compound, symmetry, case, functional, result
AlAuPt, Cmmm, 1 + 1 superlattice, vdW-DF-cx, computed band gap 0.0 eV
CuZrSi, Pnma, -, vdW-DF-cx, density of states within about 0.4 eV of the Fermi level 0.450 states/eV per atom
CdLaSi, I4_1md, -, PBEsol, volume 24 Å³ per atom
Pd4Si, Cmmm, -, LAK, reflectance at 589 nm 51.93 %; refractive index at 589 nm 2.622; extinction coefficient at 589 nm 2.950; refractive index at 193 nm 1.200; extinction coefficient at 193 nm 1.579